clean Ta(110) surface, C atom (bonded to 3 H and N; one of 4 alike) of intact adsorbed SiMe2(NMe2)2, adsorbed at a surface density of 0.81 × 10¹⁴ per cm² by r2SCAN+rVV10 (remark: at best metastable, as a reacted form is lower) -> shortest C–H bond length 1.09 Å, longest C–H bond 1.10 Å, d(C–N) 1.50 Å, height along the surface normal, measured from the adsorbate-free slab's topmost heavy atom 3.2 Å
clean Cu(111) surface, C atom (bonded to 3 H and C; one of 2 alike) of intact adsorbed SiH3(NEt2), adsorbed at a surface density of 1.14 × 10¹⁴ per cm² by r2SCAN+rVV10 -> shortest C–H bond length 1.09 Å, longest C–H bond 1.10 Å, C–C bond length 1.52 Å, height along the surface normal, measured from the adsorbate-free slab's topmost heavy atom 3.2 Å
hydroxylated α-Al2O3(0001) slab carrying 15.3 bridging OH groups per square nanometer of surface, C atom (in C8H17Cu2N2; bonded to 3 H and C; C-C 1.53 Å; one of 4 alike) of the adsorbed product of the step O-H* + [Cu(iPr-amd)]2 → O-Cu2(iPr-amd)* + HiPr-amd (iPr-amd = N,N'-diisopropylacetamidinato), adsorbed at a surface density of 0.73 × 10¹⁴ per cm² by r2SCAN+rVV10 (remark: the product may have lower forms) -> shortest C–H bond length 1.09 Å, longest C–H bond 1.10 Å, height along the surface normal, measured from the adsorbate-free slab's topmost heavy atom 3.8 Å
pristine (10-10) facet of β-phase Si3N4, C atom (in C2H5Zn; bonded to 2 H, C and Zn) of reacted ZnEt2 (split into C2H5Zn (on N) and C2H5 (on Si)), adsorbed at a surface density of 0.76 × 10¹⁴ per cm² by r2SCAN+rVV10 (remark: other products may be lower) -> shortest C–H bond length 1.09 Å, longest C–H bond 1.10 Å, C–C bond length 1.53 Å, d(C–Zn) 1.94 Å, height along the surface normal, measured from the adsorbate-free slab's topmost heavy atom 3.2 Å
α-cristobalite SiO2(101) surface with 4.9 single silanol groups per nm², C atom (in CH3Cl3W; bonded to 3 H and W) of the adsorbed product of the step O-WCl4* + AlMe3 → O-WMeCl3* + AlMe2Cl (earlier: WCl5 binds at O-H and loses Cl as HCl), adsorbed at a surface density of 0.61 × 10¹⁴ per cm² by r2SCAN+rVV10 (remark: the product may have lower forms) -> shortest C–H bond length 1.09 Å, longest C–H bond 1.10 Å, d(C–W) 2.08 Å, height along the surface normal, measured from the adsorbate-free slab's topmost heavy atom 2.6 Å
Ge(100)-(2×1), with one OH and one H on each dimer, and every OH on the same side of the row, C atom (in C6H18N3Zr; bonded to 3 H and N; one of 6 alike) of the adsorbed product of the step O-H* + Zr(NMe2)4 → O-Zr(NMe2)3* + HNMe2, coverage 0.78 per nm² by r2SCAN+rVV10 (remark: the product may have lower forms) -> shortest C–H bond length 1.09 Å, longest C–H bond 1.10 Å, d(C–N) 1.45 Å, height along the surface normal, measured from the adsorbate-free slab's topmost heavy atom 3.1 Å
hydroxylated m-HfO2(-111) surface with terminal OH, bridging OH and H2O coverages of 2.3, 2.3 and 2.3 nm⁻², C atom (in C6H18N3Zr; bonded to 3 H and N; one of 6 alike) of the adsorbed product of the step O-H* + Zr(NMe2)4 → O-Zr(NMe2)3* + HNMe2, adsorbed at a surface density of 0.76 × 10¹⁴ per cm² by r2SCAN+rVV10 (remark: the product may have lower forms) -> shortest C–H bond length 1.09 Å, longest C–H bond 1.10 Å, d(C–N) 1.45 Å, height along the surface normal, measured from the adsorbate-free slab's topmost heavy atom 2.7 Å
clean W(110) surface, C atom (bonded to 3 H and C) of intact adsorbed RuCpEt(CO)2, adsorbed at a surface density of 0.88 × 10¹⁴ per cm² by r2SCAN+rVV10 -> shortest C–H bond length 1.09 Å, longest C–H bond 1.10 Å, C–C bond length 1.52 Å, height along the surface normal, measured from the adsorbate-free slab's topmost heavy atom 3.4 Å
Ru(0001), with a quarter layer of O in hcp hollows (2×2), C atom (bonded to 2 H, N and C; C-N 1.47 Å, C-C 1.52 Å; one of 2 alike) of intact adsorbed SiH2(NEt2)2, coverage 0.57 per nm² by r2SCAN+rVV10 (remark: partly dissociated, with a bond stretched by over 18%; at best metastable, as a reacted form is lower; a bond of the surface opens) -> shortest C–H bond length 1.09 Å, longest C–H bond 1.10 Å, height along the surface normal, measured from the adsorbate-free slab's topmost heavy atom 2.5 Å